Calculated properties

Formula, Space group, System, Functional, Remark, Result
CNNbTa, #8, -, BLYP, -, calculated electronic band gap 0.00 eV
AgTaZn6, #123, -, BEEF-vdW, -, electronic density of states near the Fermi level (within about 0.2 eV) 0.413 states/eV per atom
C10H4Br2N4S4, #14, under 3 GPa, r2SCAN+D3(BJ), -, electron effective mass 1.52 m_e
MnNi4Pt3, #123, +1% equibiaxial strain in (001), PBEsol+DMFT, not the ground state, maximum long-time d-shell magnetic moment in the paramagnetic phase 3.462 Bohr magnetons; largest equal-time local magnetic moment of any d shell 3.635 Bohr magnetons